DFT results

An In atom (with a share of the trapped electrons; neighbours O at 2.13, 2.17, 2.23 and 2.39 Å; nearest metal Zn at 3.05 Å; 1.87 Å from the defect) at an O vacancy (charge 0; the missing O was bonded to 3 In; nearest metals In at 1.9 Å, In at 1.9 Å, In at 2.3 Å, Zn at 3.5 Å and Zn at 3.5 Å) in amorphous In-Ga-Zn oxide (In:Ga:Zn = 3:1:2) was studied in r²SCAN (remark: a learned potential made the glass), where its gain of s electrons in the atom's sphere (relative to the same atom without the defect) equals 0.09.
Within r²SCAN, an In atom (with a share of the trapped electrons; neighbours O at 2.07, 2.21, 2.21, 2.38 and 2.42 Å; nearest metal Ga at 2.86 Å; 1.81 Å from the defect) at an O vacancy with one H 3.7 Å away (charge -1; as H on metal; the missing O was bonded to 4 In; the metals nearest to the vacant site are Ga at 1.7 Å, In at 1.7 Å, In at 1.8 Å, In at 3.2 Å and Zn at 3.6 Å) in amorphous In-Ga-Zn oxide (In:Ga:Zn = 4:1:1) (remark: a learned potential made the glass; it may ionize in a larger cell; metals trap two of the electrons, and in HSE06 such forms are almost never as stable as charge +1) is found to have a gain of s electrons in the atom's sphere (relative to the same atom without the defect) of 0.06.
Within r²SCAN, an In atom (with a share of the trapped electrons; neighbours O at 2.09, 2.24 and 2.26 Å; nearest metal Zn at 2.54 Å; 1.81 Å from the defect) at an O vacancy (charge 0; the missing O was bonded to 2 In, 1 Ga and 1 Zn; nearest metals Zn at 1.4 Å, In at 1.8 Å, In at 2.3 Å, Ga at 2.7 Å and Ga at 3.8 Å) in amorphous oxide with a metal composition of In:Ga:Zn = 2:3:1 (remark: a learned potential made the glass) is found to have a gain of s electrons in the atom's sphere (relative to the same atom without the defect) of 0.21.
A Zn atom (with a share of the trapped electrons; neighbours O at 1.95, 2.00 and 2.15 Å; nearest metal In at 2.72 Å; 1.75 Å from the defect) at an O vacancy (charge 0; the missing O was bonded to 2 In and 2 Zn; nearest metals In at 1.5 Å, Zn at 1.8 Å, Zn at 2.2 Å, Ga at 3.0 Å and In at 3.1 Å) in amorphous oxide with a metal composition of In:Ga:Zn = 1:1:4 was studied in r²SCAN (remark: a learned potential made the glass), where its gain of s electrons in the atom's sphere (relative to the same atom without the defect) equals 0.06.
An In atom (with a share of the trapped electrons; neighbours O at 2.18, 2.20, 2.27 and 2.33 Å; nearest metal Ga at 2.60 Å; 2.45 Å from the defect) at interstitial H (charge -1; as a hydroxyl; nearest metals In at 2.4 Å, Ga at 2.6 Å, In at 2.8 Å, Ga at 3.1 Å and Ga at 3.3 Å) in amorphous In-Ga oxide (In:Ga = 1:1) was studied in r²SCAN (remark: a learned potential made the glass; metals trap two of the electrons, and in HSE06 such forms are almost never as stable as charge +1), where its gain of s electrons in the atom's sphere (relative to the same atom without the defect) equals 0.11.
A Zn atom (with a share of the trapped electrons; neighbours O at 1.98, 2.10 and 2.16 Å; nearest metal Zn at 2.37 Å; 3.68 Å from the defect) at interstitial H (charge -1; as a hydroxyl; nearest metals Ga at 2.3 Å, Zn at 2.4 Å, Ga at 2.6 Å, Ga at 2.7 Å and Zn at 2.8 Å) in amorphous gallium zinc oxide with an atomic Ga:Zn ratio of 1:2 was studied in r²SCAN (remark: a learned potential made the glass; it may ionize in a larger cell; metals trap two of the electrons, and in HSE06 such forms are almost never as stable as charge +1), where its gain of s electrons in the atom's sphere (relative to the same atom without the defect) equals 0.10.
A Ga atom (with a share of the trapped electrons; neighbours O at 1.86, 1.92 and 2.02 Å; nearest metal In at 2.68 Å; 2.37 Å from the defect) at interstitial H (charge -1; as a hydroxyl; nearest metals Ga at 2.3 Å, Ga at 2.4 Å, In at 2.8 Å, In at 3.0 Å and In at 3.1 Å) in amorphous In-Ga oxide (In:Ga = 3:1) was studied in r²SCAN (remark: a learned potential made the glass; it may ionize in a larger cell; metals trap two of the electrons, and in HSE06 such forms are almost never as stable as charge +1), where its gain of s electrons in the atom's sphere (relative to the same atom without the defect) equals 0.14.
An In atom (with a share of the trapped electrons; neighbours O at 2.07, 2.19, 2.39, 2.43 and 2.49 Å; nearest metal Ga at 2.71 Å; 2.65 Å from the defect) at interstitial H (charge -1; as a hydroxyl; nearest metals Ga at 2.3 Å, Ga at 2.4 Å, In at 2.6 Å, In at 2.8 Å and Ga at 3.0 Å) in amorphous indium gallium oxide with an atomic In:Ga ratio of 2:1 was studied in r²SCAN (remark: a learned potential made the glass; it may ionize in a larger cell; metals trap two of the electrons, and in HSE06 such forms are almost never as stable as charge +1; includes a lasting rearrangement of the glass), where its gain of s electrons in the atom's sphere (relative to the same atom without the defect) equals 0.12.
Within r²SCAN, a Zn atom (with a share of the trapped electrons; neighbours O at 1.92, 1.92 and 2.33 Å; nearest metal Zn at 2.45 Å; 4.58 Å from the defect) at interstitial H (charge -1; as a hydroxyl; nearest metals Zn at 2.4 Å, Ga at 2.4 Å, Zn at 2.5 Å, Zn at 2.6 Å and Ga at 2.6 Å) in amorphous oxide with a metal composition of In:Ga:Zn = 1:3:6 (remark: a learned potential made the glass; metals trap two of the electrons, and in HSE06 such forms are almost never as stable as charge +1; includes a lasting rearrangement of the glass) is found to have a gain of s electrons in the atom's sphere (relative to the same atom without the defect) of 0.08.
Within r²SCAN, a Ga atom (with a share of the trapped electrons; neighbours O at 1.85, 1.90 and 1.94 Å; nearest metal In at 2.61 Å; 1.68 Å from the defect) at an O vacancy (charge 0; the missing O was bonded to 1 In and 2 Ga; nearest metals In at 1.6 Å, Ga at 1.7 Å, Ga at 2.2 Å, Zn at 3.4 Å and Zn at 3.5 Å) in amorphous oxide with a metal composition of In:Ga:Zn = 2:1:1 (remark: a learned potential made the glass) is found to have a gain of s electrons in the atom's sphere (relative to the same atom without the defect) of 0.10.
A Zn atom (with a share of the trapped electrons; neighbours O at 2.05, 2.05 and 2.09 Å; nearest metal Ga at 2.54 Å; 2.11 Å from the defect) at an O vacancy holding one H (charge -1; as H on metal; the missing O was bonded to 2 Ga and 2 Zn; nearest metals Ga at 1.8 Å, Zn at 2.1 Å, Zn at 2.1 Å, Ga at 2.4 Å and Ga at 3.3 Å) in amorphous gallium zinc oxide with an atomic Ga:Zn ratio of 2:1 was studied in r²SCAN (remark: a learned potential made the glass; metals trap two of the electrons; includes a lasting rearrangement of the glass), where its gain of s electrons in the atom's sphere (relative to the same atom without the defect) equals 0.07.
Within r²SCAN, an In atom (with a share of the trapped electrons; neighbours O at 2.21, 2.25, 2.26 and 2.28 Å; nearest metal In at 2.83 Å; 1.59 Å from the defect) at an O vacancy with one H 3.5 Å away (charge -1; as H on metal; the missing O was bonded to 3 In and 1 Ga; the metals nearest to the vacant site are In at 1.6 Å, In at 1.8 Å, In at 2.2 Å, Zn at 3.5 Å and Ga at 3.6 Å) in InGaZnO$_4$ (amorphous) (remark: a learned potential made the glass; metals trap two of the electrons, and in HSE06 such forms are almost never as stable as charge +1) is found to have a gain of s electrons in the atom's sphere (relative to the same atom without the defect) of 0.20.
An In atom (with a share of the trapped electrons; neighbours O at 2.07, 2.18, 2.23 and 2.50 Å; nearest metal Ga at 2.60 Å; 3.67 Å from the defect) at interstitial H (charge -1; as a hydroxyl; nearest metals Ga at 2.6 Å, In at 2.7 Å, Ga at 2.8 Å, Ga at 2.9 Å and Ga at 3.2 Å) in amorphous indium gallium oxide with an atomic In:Ga ratio of 1:5 was studied in r²SCAN (remark: a learned potential made the glass; metals trap two of the electrons, and in HSE06 such forms are almost never as stable as charge +1; includes a lasting rearrangement of the glass), where its gain of s electrons in the atom's sphere (relative to the same atom without the defect) equals 0.16.
A Zn atom (with a share of the trapped electrons; neighbours O at 1.90, 2.07 and 2.13 Å; nearest metal In at 2.56 Å; 3.78 Å from the defect) at interstitial H (charge -1; as a hydroxyl; nearest metals Zn at 2.5 Å, Zn at 2.7 Å, In at 2.7 Å, In at 3.0 Å and In at 3.0 Å) in amorphous indium zinc oxide with an atomic In:Zn ratio of 2:1 was studied in r²SCAN (remark: a learned potential made the glass; the structure isn't a minimum in HSE06; it may ionize in a larger cell; metals trap two of the electrons, and in HSE06 such forms are almost never as stable as charge +1; includes a lasting rearrangement of the glass), where its gain of s electrons in the atom's sphere (relative to the same atom without the defect) equals 0.10.
An In atom (with a share of the trapped electrons; neighbours O at 2.11, 2.17, 2.20 and 2.20 Å; nearest metal Zn at 3.02 Å; 2.08 Å from the defect) at an O vacancy (charge 0; the missing O was bonded to 2 In and 2 Zn; nearest metals Zn at 1.7 Å, In at 2.1 Å, In at 2.1 Å, Zn at 2.7 Å and Zn at 3.3 Å) in amorphous indium zinc oxide with an atomic In:Zn ratio of 1:2 was studied in r²SCAN (remark: a learned potential made the glass; it may ionize in a larger cell), where its gain of s electrons in the atom's sphere (relative to the same atom without the defect) equals 0.08.
Within r²SCAN, a Ga atom (with a share of the trapped electrons; neighbours O at 1.91, 1.97 and 1.97 Å; nearest metal Zn at 2.44 Å; 1.59 Å from the defect) at an O vacancy (charge 0; the missing O was bonded to 1 Ga and 3 Zn; nearest metals Ga at 1.6 Å, Zn at 1.7 Å, Zn at 2.6 Å, Zn at 2.8 Å and Ga at 3.2 Å) in amorphous Ga-Zn oxide (Ga:Zn = 1:5) (remark: a learned potential made the glass) is found to have a gain of s electrons in the atom's sphere (relative to the same atom without the defect) of 0.12.
An In atom (with a share of the trapped electrons; neighbours O at 2.14, 2.18, 2.22 and 2.23 Å; nearest metal Ga at 2.60 Å; 2.26 Å from the defect) at an O vacancy holding one H (charge -1; as H on metal; the missing O was bonded to 3 In and 1 Zn; nearest metals In at 2.0 Å, Zn at 2.2 Å, In at 2.3 Å, In at 2.3 Å and Ga at 3.0 Å) in amorphous oxide with a metal composition of In:Ga:Zn = 3:1:1 was studied in r²SCAN (remark: a learned potential made the glass; it may ionize in a larger cell; metals trap two of the electrons, and in HSE06 such forms are almost never as stable as charge +1; includes a lasting rearrangement of the glass), where its gain of s electrons in the atom's sphere (relative to the same atom without the defect) equals 0.14.
An In atom (with a share of the trapped electrons; neighbours O at 2.16, 2.22, 2.22 and 2.29 Å; nearest metal Zn at 3.01 Å; 1.89 Å from the defect) at an O vacancy (charge 0; the missing O was bonded to 3 In and 1 Zn; nearest metals In at 1.9 Å, Zn at 1.9 Å, In at 2.1 Å, In at 3.2 Å and Zn at 3.5 Å) in amorphous oxide with a metal composition of In:Ga:Zn = 3:2:1 was studied in r²SCAN (remark: a learned potential made the glass; it may ionize in a larger cell), where its gain of s electrons in the atom's sphere (relative to the same atom without the defect) equals 0.11.
An In atom (with a share of the trapped electrons; neighbours O at 2.14, 2.20, 2.33, 2.37 and 2.43 Å; nearest metal Zn at 2.90 Å; 1.94 Å from the defect) at an O vacancy (charge 0; the missing O was bonded to 2 In and 2 Zn; nearest metals Zn at 1.7 Å, In at 1.9 Å, In at 2.3 Å, Zn at 2.3 Å and Zn at 2.9 Å) in amorphous indium zinc oxide with an atomic In:Zn ratio of 1:5 was studied in r²SCAN (remark: a learned potential made the glass; it may ionize in a larger cell), where its gain of s electrons in the atom's sphere (relative to the same atom without the defect) equals 0.09.
An In atom (with a share of the trapped electrons; neighbours O at 2.07, 2.16 and 2.23 Å; nearest metal Ga at 2.64 Å; 1.25 Å from the defect) at an O vacancy (charge 0; the missing O was bonded to 1 In, 1 Ga and 1 Zn; nearest metals In at 1.3 Å, Ga at 1.7 Å, Zn at 3.2 Å, In at 3.4 Å and Zn at 3.5 Å) in amorphous oxide with a metal composition of In:Ga:Zn = 1:2:1 was studied in r²SCAN (remark: a learned potential made the glass; includes a lasting rearrangement of the glass), where its gain of s electrons in the atom's sphere (relative to the same atom without the defect) equals 0.18.